Calculated properties

We ran mBJ on C-site B (site 1 of 5) in ordered Sn0.2Si0.8C [P3m1] (20% B substitution) (remark: doubtful) and found that its total magnetization of the cell is 0.322 μ_B and its maximum site-projected spin moment is 0.107 μ_B.

We ran DFT-PBEsol on Br-site S in Cs3Rb3Cl3IBr2 [Cmm2] (site fraction 1/6) and found that its total magnetization of the cell is 1 μ_B.

We ran r2SCAN0 on N-site Si (next to 1 In, 2 Sc and 3 Y) in Y2ScInN4 [I-4m2] (site fraction 1/16) (remark: doubtful) and found that its total magnetization of the cell is 0.500 μ_B and its maximum site-projected spin moment is 0.108 μ_B.

When neutral interstitial F in cuprite cuprous oxide (24-atom supercell) is calculated with PBE+D3(BJ) (remark: doubtful: the moment doesn't fit the electron count, so bands are partly filled on this k-mesh), the total magnetization of the cell is 0.715 μ_B and the maximum site-projected spin moment is 0.086 μ_B.

When a neutral As-on-Se antisite (site 1 of 2) in a sheet of arsenic triselenide (30-atom supercell) is calculated with DFT-PBEsol, the total magnetization of the cell is 1 μ_B and the maximum site-projected spin moment is 0.227 μ_B.

We ran DFT-PBE on Ga-site Zn in tetragonal silver gallium sulfide (site fraction 1/8) (remark: doubtful: the moment doesn't fit the electron count, so bands are partly filled on this k-mesh) and found that its total magnetization of the cell is 0.723 μ_B and its maximum site-projected spin moment is 0.040 μ_B.

When Pb-site Sb in BaPbTi2O6 [I4mm] (site fraction 1/4) is calculated with DFT-PBEsol (remark: doubtful: the moment doesn't fit the electron count, so bands are partly filled on this k-mesh), the total magnetization of the cell is 0.777 μ_B and the maximum site-projected spin moment is 0.181 μ_B.

We ran DFT-HSE06 on S-site As in W2SSeTe2 [P3m1] (site fraction 1/4) (remark: doubtful) and found that its total magnetization of the cell is 0.500 μ_B and its maximum site-projected spin moment is 0.106 μ_B.

When a neutral F vacancy in CaF2 [I4/mmm] (under +1% of biaxial strain in the (001) plane, 24-atom cell) is calculated with WC, the total magnetization of the cell is 1 μ_B and the maximum site-projected spin moment is 0.026 μ_B.

We ran DFT-r2SCAN on Si-site In in ordered Ge1.5Si1.5N4 [P-6] (site fraction 1/6) (remark: doubtful) and found that its total magnetization of the cell is 1 μ_B.

We ran r2SCAN+rVV10 on a neutral N vacancy (site 1 of 2) in ordered Sc0.5Al0.5N [Pna21] (32-atom supercell) and found that its total magnetization of the cell is 1 μ_B and its maximum site-projected spin moment is 0.120 μ_B.

When a neutral Sn vacancy in ordered Sn0.5Ge0.5O2 [Cmmm] (24-atom supercell) is calculated with LAK (remark: doubtful), the total magnetization of the cell is 4 μ_B.